DFT results

When Co(CH₃CH(CH₃)NCHCNCH(CH₃)CH₃)* dissociating to Co* + CH₃CH(CH₃)NCHCNCH(CH₃)CH₃* on CoSi₂(110) terminated by both Co and Si is calculated with optB88-vdW//rev-vdW-DF2 (remark: the same calculation in rev-vdW-DF2 missed its lab check; an earlier saddle may be higher), the activation energy from the adsorbed reactant is 0.20 eV. When C₆H₆* dissociation to cyclo[CCHCHCHCHCH]* and H* over Ir(100) is calculated with optB88-vdW//rev-vdW-DF2 (remark: the same calculation in rev-vdW-DF2 missed its lab check), the activation energy from the adsorbed reactant is 1.43 eV and the energy of the activated complex relative to the reactant in the gas phase is -1.48 eV. We ran rev-vdW-DF2 on the elementary step CH₂CNH* → CH₂CN* + H* at the Hf/N-terminated (100) surface of HfN (remark: this method missed its lab check) and found that its activation energy from the adsorbed reactant is 1.12 eV and its energy of the activated complex relative to the reactant in the gas phase is -1.40 eV. When the bond-breaking step MoI₄* → MoI₃* + I* on zinc-precovered molybdenum (110), 14.3 Zn nm⁻² (cell cross-section 1.12 nm^2) is calculated with r2SCAN+rVV10//rev-vdW-DF2 (remark: the same calculation in rev-vdW-DF2 missed its lab check on clean surfaces' barriers), the activation energy from the adsorbed reactant is 0.32 eV and the energy of the activated complex relative to the reactant in the gas phase is -3.01 eV. We ran RPBE//rev-vdW-DF2 on the reaction NiCp2* → Ni(cyclo[CCHCHCHCH])(Cp)* + H* on Ni/Si-terminated NiSi(111) precovered with 5.2 CH3 per nm² (1.54 nm² cell) (remark: the barrier may be too high, as the path starts above the reactants' lowest state; the layer rearranges into a higher form than its reference, and a lower one may exist; the reactant is unbound in this method, so this means little) and found that its activation energy from the adsorbed reactant is 1.47 eV. We ran r2SCAN+rVV10//rev-vdW-DF2 on the Ru(C₆H₆)* → Ru* + C₆H₆* step on aluminum/ruthenium-terminated RuAl(110) (remark: the same calculation in rev-vdW-DF2 missed its lab check; the slab's lower magnetic state isn't used) and found that its activation energy from the adsorbed reactant is 1.02 eV. When the conversion of adsorbed N₂H₄ to adsorbed NH₂NH plus adsorbed hydrogen on Rh(111) covered beforehand by 1.3 hfac per nm² (1.57 nm² cell, hfac: hexafluoroacetylacetonate) is calculated with rev-vdW-DF2 (remark: this method missed its lab check on clean surfaces' barriers), the activation energy from the adsorbed reactant is 1.08 eV and the reverse activation energy relative to the separately adsorbed products is 1.20 eV. When the reaction N2O* → N2* + O* on Ru(0001) precovered with 1.3 dmbd per nm² (1.59 nm² cell, dmbd: 2,3-dimethylbutadiene) is calculated with rev-vdW-DF2 (remark: this method missed its lab check on clean surfaces' barriers), the activation energy from the adsorbed reactant is 0.16 eV, the reverse activation energy relative to the separately adsorbed products is 3.01 eV and the energy of the activated complex relative to the reactant in the gas phase is -1.21 eV.